Calculated properties

Within DFT-PBEsol, the band of the O-H stretch of weakly hydrogen-bonded OH bonded to Si (the higher in wavenumber of 2 such; 2 modes per cell) at the reacting site before the step O-H* + SiMe3(NEt2) → O-SiMe2(NEt2)* + CH4 on α-cristobalite SiO2(101) surface with 4.9 single silanol groups per nm² (slab model with a cell area of 1.6 nm²) (remark: not checked against measurements; rough, from few k-points) is found to have an infrared intensity (per cell, summed over both in-plane directions) of 790 km/mol.
Within r2SCAN+rVV10, a surface Ta atom (bonded to 3 N, and to Si and Cl of the adsorbate; level with the adsorbate-free surface's top heavy atom) beside reacted SiMe3Cl (split into C2H6Si (on Ta), CH3 (on Ta) and Cl (on Ta)) on bare θ-TaN(0001), ending in Ta (adsorption density 1.12 nm⁻²) (remark: the surface is metastable, as it has a lower form; other products may be lower) is found to have a shortest bond length Ta-N of 2.23 Å, a longest bond length Ta-N of 2.26 Å, a bond length Ta-Si (to the adsorbate) of 2.62 Å and a bond length Ta-Cl (to the adsorbate) of 2.65 Å.
An F atom (in C5HF6O2; bonded to C; one of 6 alike) of reacted hexafluoroacetylacetone (enol) (split into C5HF6O2 (on Hf) and H (on O)) on hydroxylated monoclinic HfO2(-111), with 2.3 terminal OH and 2.3 bridging OH per nm² (coverage 0.76 per nm²) was studied in r2SCAN ΔSCF on r2SCAN+rVV10 geometries (remark: not checked against measurements; other products may be lower), where its core-level F 1s binding-energy shift (relative to F bonded to C in gaseous Hhfac, a mean over 6 such atoms) equals -0.99 eV, its initial-state part of the F 1s shift (relative to F bonded to C in gaseous Hhfac, a mean over 6 such atoms) equals -0.13 eV and its final-state (screening) part of the F 1s shift (relative to F bonded to C in gaseous Hhfac, a mean over 6 such atoms) equals -0.86 eV.
S on O's site in α-quartz GeO2 (space group P3121) (net spin 0 μB at charge +2 and 1 μB at charge +1, in a metastable form at charge +2) was studied in DD-r2SCAN (remark: the same atoms are lower as another defect; a lower electronic state was found; one vibration describes it poorly; such barriers missed their lab check, and real ones can be far lower), where its classical capture barrier from the configuration-coordinate curves (hole capture at charge +1) equals 0.32 eV and its Marcus capture barrier (hole capture at charge +1) equals 0.11 eV.
Within optB88-vdW//rev-vdW-DF2, the reaction Hf(N(CH3)2)Cp(NH)* + H* → HfCp(NH)* + HN(CH3)2* on Hf/N-terminated HfN(100) (remark: the same calculation in rev-vdW-DF2 missed its lab check; a lower minimum lies just before the saddle) is found to have an activation barrier from the separately adsorbed reactants of 2.06 eV.
WZ Al0.86Sc0.14N(0001) between Mo-terminated MoN(0001) plates with no voltage across them (film thickness: 8 cation planes, alloy order: zigzag minority-cation chains, electrodes: NiAs-type MoN strained to the film, interfaces: abrupt, single domain) was studied in r2SCAN+rVV10 (remark: the same calculation in HSE06 missed its lab check), where its electron barrier (interface that the polarization points away from) equals 1.50 eV, its electron barrier (interface that the polarization points toward) equals 2.09 eV, its hole barrier (interface that the polarization points away from) equals 2.42 eV and its hole barrier (interface that the polarization points toward) equals 1.83 eV.
Within HISS, interstitial H near the interface of orthorhombic HfO2(100) on amorphous Al2O3 (3.5 Å into the amorphous Al2O3 from interface 1, bonded to 1 O at charge +1, bonded to 2 Al at charge -1) (remark: one site in one model; its depth differs with its charge; the same calculation in HSE06 missed its lab check) is found to have an effective correlation energy U (charge 0) of -3.41 eV.
A Pd substitutional on Zn (PdZn) in Zn4SeS3 (space group #215) (chemically ordered alloy) was studied in DFT-r2SCAN (remark: this charge state isn't settled), where its distance from the Pd atom to its nearest neighbour, S (charge +1) equals 2.39 Å and its displacement of the Pd atom from the lattice site (charge +1) equals 0.05 Å.
Within r2SCAN+rVV10, a surface O atom (bonded to 2 Al; 4.8 Å below the adsorbate-free surface's top heavy atom) beside the adsorbed product of the step O-H* + InMe3 → O-InMe2* + CH4 on amorphous Al2O3 with 7.2 OH per nm² (coverage 0.90 per nm²) (remark: one small patch, and a learned potential made the glass; the surface is metastable, as it has a lower form; the product may have lower forms) is found to have a shortest bond length O-Al of 1.70 Å and a longest bond length O-Al of 1.72 Å.
A Si atom (bonded to O and 3 C) of intact adsorbed SiMe3(OMe) on bare C54-TiSi2(001) (coverage 0.64 per nm²) was studied in r2SCAN ΔSCF on r2SCAN+rVV10 geometries (remark: not checked against measurements; the thin slab distorts; the surface is metastable, as it has a lower form; at best metastable, as a reacted form is lower; a bond of the surface opens), where its initial-state part of the Si 2p3/2 shift (relative to Si bonded to O and 3 C in gaseous SiMe3(OMe), after adding the adsorbate-free surface's work function) equals 1.36 eV.
the gas-phase dissociative electron attachment e⁻ + Sn(OH)(iPr-amd) → Sn(iPr-amd) + OH⁻ (iPr-amd: N,N'-diisopropylacetamidinato) was studied in r2SCAN-D4//ωB97X-D3(BJ) (remark: not checked against measurements), where its thermochemical threshold energy at 0 K equals 2.21 eV.
The reaction Si-CH3 + CH3OH → Si-OCH3 + CH4 of one molecule with one Si-CH3 bond in porous organosilicate glass (SiCOH) with two methyl groups to three Si (modelled as Si27C18O45H54) (at one 1.84 Å bond picked for a low transition state, with the attacked Si bonded to 3 O and 1 C, and the leaving C to 3 H and 1 Si at angles of 110°, 111° and 111° to the bond) was studied in r2SCAN on r2SCAN+rVV10 geometries (remark: not checked against measurements; the glass is a bond-switching model), where its energy of the molecule beside the bond before it reacts (relative to the free gas and the empty glass) equals -0.30 eV.
Within RPBE, SiC (carborundum) (space group #216) (under uniaxial tension along [221], all other stress components relaxed) (remark: the same calculation in r2SCAN missed its lab check) is found to have an ideal tensile strength (first peak of the true stress) of 44.3 GPa.
Ga on Mg's site in MgO (space group Fm-3m) (net spin 0 μB at charge +1 and 1 μB at charge 0) was studied in DFT-r2SCAN (remark: one charge is never the lowest (negative U)), where its mass-weighted displacement ΔQ between the charge states (+1/0) equals 1.57 amu^½ Å and its largest displacement of an atom between the charge states (+1/0) equals 0.15 Å.
Within transition-state theory on r2SCAN+rVV10, the reaction Zr-O + NH3 → Zr-NH2 + H-O of one molecule with one Zr-O bond in non-crystalline ZrSiO4 (for cleavage of one 1.98 Å bond selected for a low transition-state energy, where the attacked Zr has 6 O neighbors and the departing O has 2 Zr neighbors, with an Zr–O–Zr angle of 103°) (remark: not checked against measurements; a learned potential made the glass; other bonds change too; the search is unsure in glasses with a metal; the attacked bond doesn't fully break; no tunnelling or back reaction) is found to have a log10 of the rate constant in s⁻¹ (once the molecule is beside the bond, 400 °C) of 4.1, a log10 of the rate per bond in s⁻¹ (in equilibrium with the gas at 1 bar, 400 °C) of 4.0, a log10 of the rate constant in s⁻¹ (once the molecule is beside the bond, 900 °C) of 7.8 and a log10 of the rate per bond in s⁻¹ (in equilibrium with the gas at 1 bar, 900 °C) of 5.2.
A Ga atom (with a share of the trapped electrons; neighbours O at 1.84, 1.90 and 1.94 Å; nearest metal Ga at 2.42 Å; 1.64 Å from the defect) at an O vacancy (charge 0; the missing O was bonded to 3 Ga; nearest metals Ga at 1.5 Å, Ga at 1.6 Å, Ga at 2.3 Å, In at 3.5 Å and Ga at 3.7 Å) in amorphous In-Ga mixed oxide with a molar In-to-Ga ratio of 1:5 was studied in r2SCAN ΔSCF (remark: not checked against measurements; a learned potential made the glass), where its core-level Ga 2p binding-energy shift (relative to its element's mean in the defect-free film) equals -0.29 eV.